Simulation summary

With DFT-LDA, we obtain for the (0 0 1) surface of MgSe2 (C2/m) (9.7 Å thick film) an electron affinity χ of 4.80 eV. Calculations on the (0 0 1) surface of ordered Si0.5Sn0.5 (Fmmm) (21.9 Å film with H-terminated surfaces) with HSE06 hybrid DFT (remark: doubtful) yield an electron affinity χ of 3.96 eV. With HSE06 hybrid DFT, we obtain for the (1 0 1) surface of cadmium(II) selenide (P42/mnm) (11.2 Å thick film) an electron affinity χ of 4.09 eV. Experimentally, CdSe (wurtzite, P63mc) has an electron affinity of 4.95 eV (300 K). With r²SCAN+D4, we obtain for the (0 1 0) surface of ordered In0.6Al0.4P (Cm) (6.1 Å thick film) an electron affinity χ of 4.68 eV. Calculations on the (11-20) surface of ordered Rb0.5K2.5P (P3m1) (11.3 Å thick film) with vdW-DF-cx yield an electron affinity χ of 1.16 eV. With DFT (PBEsol), we obtain for the (0 1 0) surface of Cd3SSe2 (Cc) (19.1 Å thick film) an electron affinity χ of 4.72 eV. With DFT-LDA, we obtain for a sheet of W2MoS6 (Cm) (2 layers) (remark: doubtful) an electron affinity χ of 4.37 eV. With HISS, we obtain for the (0 1 0) surface of MgCdSSe (Cm) (4.2 Å thick film) an electron affinity χ of 3.16 eV.